Calculated properties

Cu4Au3Ga2 (C2/m) by r2SCAN => bare plasma frequency ω$_{pl}$ 6.69 eV, rms band velocity at the Fermi level 9.68 ×10⁵ m/s, ρλ 11.1 ×10⁻¹⁶ Ω m², smallest intraband plasma frequency 6.17 eV, largest intraband plasma frequency 7.25 eV, product of bulk resistivity and mean free path (ρ$_{0λ}$) along the optimal axis 9.93 ×10⁻¹⁶ Ω m²
rhombohedral CoAuSe$_{2}$ (R$\bar{3}$m) by r2SCAN => bare plasma frequency ω$_{pl}$ 0.38 eV, rms band velocity at the Fermi level 1.75 ×10⁵ m/s, ρλ 646 ×10⁻¹⁶ Ω m², smallest intraband plasma frequency 0.35 eV, largest intraband plasma frequency 0.43 eV, product of bulk resistivity and mean free path (ρ$_{0λ}$) along the optimal axis 529 ×10⁻¹⁶ Ω m²
Sr2AgAu4Si3 (P-4m2) by r2SCAN => bare plasma frequency ω$_{pl}$ 4.67 eV, rms band velocity at the Fermi level 7.14 ×10⁵ m/s, ρλ 17.0 ×10⁻¹⁶ Ω m², smallest intraband plasma frequency 4.01 eV, largest intraband plasma frequency 4.96 eV, product of bulk resistivity and mean free path (ρ$_{0λ}$) along the optimal axis 14.8 ×10⁻¹⁶ Ω m²
V3Ru4Ge (R-3m) by r2SCAN => bare plasma frequency ω$_{pl}$ 3.06 eV, rms band velocity at the Fermi level 2.54 ×10⁵ m/s, ρλ 14.4 ×10⁻¹⁶ Ω m², smallest intraband plasma frequency 2.15 eV, largest intraband plasma frequency 3.42 eV, product of bulk resistivity and mean free path (ρ$_{0λ}$) along the optimal axis 12.0 ×10⁻¹⁶ Ω m²
cubic Tb$_{3}$Al (Pm$\bar{3}$m) by r2SCAN => bare plasma frequency ω$_{pl}$ 3.74 eV, rms band velocity at the Fermi level 3.86 ×10⁵ m/s, ρλ 14.1 ×10⁻¹⁶ Ω m², current spin polarisation P 0.0 %
tetragonal CaInP (P4/nmm) by r²SCAN+rVV10 => bare plasma frequency ω$_{pl}$ 3.57 eV, rms band velocity at the Fermi level 7.15 ×10⁵ m/s, ρλ 29.9 ×10⁻¹⁶ Ω m², smallest intraband plasma frequency 2.17 eV, largest intraband plasma frequency 4.10 eV, product of bulk resistivity and mean free path (ρ$_{0λ}$) along the optimal axis 23.5 ×10⁻¹⁶ Ω m²
monoclinic Ti$_{3}$Zn$_{4}$Al$_{2}$ (C2/m) by r2SCAN => bare plasma frequency ω$_{pl}$ 3.25 eV, rms band velocity at the Fermi level 3.35 ×10⁵ m/s, ρλ 17.3 ×10⁻¹⁶ Ω m², smallest intraband plasma frequency 2.26 eV, largest intraband plasma frequency 4.55 eV, product of bulk resistivity and mean free path (ρ$_{0λ}$) along the optimal axis 10.1 ×10⁻¹⁶ Ω m²
monoclinic YIrAl$_{11}$ (C2/m) by r2SCAN => bare plasma frequency ω$_{pl}$ 5.39 eV, rms band velocity at the Fermi level 6.90 ×10⁵ m/s, ρλ 12.7 ×10⁻¹⁶ Ω m², smallest intraband plasma frequency 4.49 eV, largest intraband plasma frequency 6.26 eV, product of bulk resistivity and mean free path (ρ$_{0λ}$) along the optimal axis 9.67 ×10⁻¹⁶ Ω m²
tetragonal Hf$_{2}$PdCu (P4/mmm) by r2SCAN => bare plasma frequency ω$_{pl}$ 4.50 eV, rms band velocity at the Fermi level 3.77 ×10⁵ m/s, ρλ 10.1 ×10⁻¹⁶ Ω m², smallest intraband plasma frequency 4.46 eV, largest intraband plasma frequency 4.52 eV, product of bulk resistivity and mean free path (ρ$_{0λ}$) along the optimal axis 10.0 ×10⁻¹⁶ Ω m²
hexagonal HfZrN$_{2}$ (P6$_{3}$/mmc) by r2SCAN => bare plasma frequency ω$_{pl}$ 1.74 eV, rms band velocity at the Fermi level 4.77 ×10⁵ m/s, ρλ 83.8 ×10⁻¹⁶ Ω m², smallest intraband plasma frequency 1.36 eV, largest intraband plasma frequency 2.31 eV, product of bulk resistivity and mean free path (ρ$_{0λ}$) along the optimal axis 55.6 ×10⁻¹⁶ Ω m²
SrCa4Zn5 (P4/mmm) by r2SCAN => bare plasma frequency ω$_{pl}$ 5.41 eV, rms band velocity at the Fermi level 6.82 ×10⁵ m/s, ρλ 12.4 ×10⁻¹⁶ Ω m², smallest intraband plasma frequency 4.79 eV, largest intraband plasma frequency 5.69 eV, product of bulk resistivity and mean free path (ρ$_{0λ}$) along the optimal axis 11.2 ×10⁻¹⁶ Ω m²
BaRhZn (P-6m2) by r2SCAN => bare plasma frequency ω$_{pl}$ 4.05 eV, rms band velocity at the Fermi level 6.77 ×10⁵ m/s, ρλ 20.4 ×10⁻¹⁶ Ω m², smallest intraband plasma frequency 2.46 eV, largest intraband plasma frequency 4.64 eV, product of bulk resistivity and mean free path (ρ$_{0λ}$) along the optimal axis 15.6 ×10⁻¹⁶ Ω m²
orthorhombic NbCrB$_{2}$ (Amm2) by r2SCAN => bare plasma frequency ω$_{pl}$ 4.50 eV, rms band velocity at the Fermi level 3.85 ×10⁵ m/s, ρλ 10.5 ×10⁻¹⁶ Ω m², smallest intraband plasma frequency 4.02 eV, largest intraband plasma frequency 4.79 eV, product of bulk resistivity and mean free path (ρ$_{0λ}$) along the optimal axis 8.78 ×10⁻¹⁶ Ω m²
monoclinic Pd$_{6}$SnB$_{2}$ (C2/m) by r2SCAN => bare plasma frequency ω$_{pl}$ 5.71 eV, rms band velocity at the Fermi level 7.62 ×10⁵ m/s, ρλ 12.0 ×10⁻¹⁶ Ω m², smallest intraband plasma frequency 4.97 eV, largest intraband plasma frequency 6.39 eV, product of bulk resistivity and mean free path (ρ$_{0λ}$) along the optimal axis 10.1 ×10⁻¹⁶ Ω m²
orthorhombic Hf$_{5}$Ir$_{6}$Zn (Immm) by r2SCAN => bare plasma frequency ω$_{pl}$ 4.60 eV, rms band velocity at the Fermi level 5.78 ×10⁵ m/s, ρλ 14.3 ×10⁻¹⁶ Ω m², smallest intraband plasma frequency 2.44 eV, largest intraband plasma frequency 7.18 eV, product of bulk resistivity and mean free path (ρ$_{0λ}$) along the optimal axis 6.07 ×10⁻¹⁶ Ω m²
monoclinic Ca$_{2}$Mg$_{3}$Au$_{2}$Ga (Cm) by r2SCAN => bare plasma frequency ω$_{pl}$ 4.22 eV, rms band velocity at the Fermi level 5.74 ×10⁵ m/s, ρλ 17.0 ×10⁻¹⁶ Ω m², smallest intraband plasma frequency 3.31 eV, largest intraband plasma frequency 5.08 eV, product of bulk resistivity and mean free path (ρ$_{0λ}$) along the optimal axis 11.9 ×10⁻¹⁶ Ω m²
tetragonal Y$_{4}$Ni$_{3}$Ga$_{16}$ (P4/mmm) by r2SCAN => bare plasma frequency ω$_{pl}$ 3.60 eV, rms band velocity at the Fermi level 5.46 ×10⁵ m/s, ρλ 23.0 ×10⁻¹⁶ Ω m², smallest intraband plasma frequency 2.28 eV, largest intraband plasma frequency 4.10 eV, product of bulk resistivity and mean free path (ρ$_{0λ}$) along the optimal axis 18.1 ×10⁻¹⁶ Ω m²
rhombohedral HfTiN$_{2}$ (R$\bar{3}$m) by r2SCAN => bare plasma frequency ω$_{pl}$ 6.98 eV, rms band velocity at the Fermi level 7.12 ×10⁵ m/s, ρλ 7.51 ×10⁻¹⁶ Ω m², smallest intraband plasma frequency 6.27 eV, largest intraband plasma frequency 7.31 eV, product of bulk resistivity and mean free path (ρ$_{0λ}$) along the optimal axis 7.03 ×10⁻¹⁶ Ω m²
tetragonal Mg$_{3}$HfZr$_{12}$ (P4/mmm) by r2SCAN => bare plasma frequency ω$_{pl}$ 2.41 eV, rms band velocity at the Fermi level 2.18 ×10⁵ m/s, ρλ 20.2 ×10⁻¹⁶ Ω m², smallest intraband plasma frequency 2.02 eV, largest intraband plasma frequency 2.59 eV, product of bulk resistivity and mean free path (ρ$_{0λ}$) along the optimal axis 17.0 ×10⁻¹⁶ Ω m²
rhombohedral SrCaIrSi (R3m) by r²SCAN+rVV10 => bare plasma frequency ω$_{pl}$ 4.44 eV, rms band velocity at the Fermi level 5.46 ×10⁵ m/s, ρλ 14.5 ×10⁻¹⁶ Ω m², smallest intraband plasma frequency 2.34 eV, largest intraband plasma frequency 5.18 eV, product of bulk resistivity and mean free path (ρ$_{0λ}$) along the optimal axis 11.1 ×10⁻¹⁶ Ω m²
Ti2AuAl (P4/mmm) by r2SCAN => bare plasma frequency ω$_{pl}$ 4.75 eV, rms band velocity at the Fermi level 5.25 ×10⁵ m/s, ρλ 12.4 ×10⁻¹⁶ Ω m², smallest intraband plasma frequency 3.79 eV, largest intraband plasma frequency 5.17 eV, product of bulk resistivity and mean free path (ρ$_{0λ}$) along the optimal axis 10.9 ×10⁻¹⁶ Ω m²
tetragonal AgAu$_{2}$GeTe$_{4}$ (I$\bar{4}$2m) by r²SCAN+rVV10 => bare plasma frequency ω$_{pl}$ 3.03 eV, rms band velocity at the Fermi level 4.48 ×10⁵ m/s, ρλ 27.0 ×10⁻¹⁶ Ω m², smallest intraband plasma frequency 2.92 eV, largest intraband plasma frequency 3.09 eV, product of bulk resistivity and mean free path (ρ$_{0λ}$) along the optimal axis 25.5 ×10⁻¹⁶ Ω m²
La3Rh2Zn2Si4 (Immm) by r2SCAN => bare plasma frequency ω$_{pl}$ 3.03 eV, rms band velocity at the Fermi level 3.76 ×10⁵ m/s, ρλ 22.0 ×10⁻¹⁶ Ω m², smallest intraband plasma frequency 2.65 eV, largest intraband plasma frequency 3.37 eV, product of bulk resistivity and mean free path (ρ$_{0λ}$) along the optimal axis 17.7 ×10⁻¹⁶ Ω m²
tetragonal La$_{2}$Au$_{3}$InGe$_{4}$ (P$\bar{4}$m2) by r2SCAN => bare plasma frequency ω$_{pl}$ 3.09 eV, rms band velocity at the Fermi level 5.18 ×10⁵ m/s, ρλ 30.1 ×10⁻¹⁶ Ω m², smallest intraband plasma frequency 2.09 eV, largest intraband plasma frequency 3.48 eV, product of bulk resistivity and mean free path (ρ$_{0λ}$) along the optimal axis 24.6 ×10⁻¹⁶ Ω m²